Calculated properties

| formula | space group | theory | calculated bandgap [eV] |
|---|---|---|---|
| In2TeO5 | P-1 | HSE | 3.6 |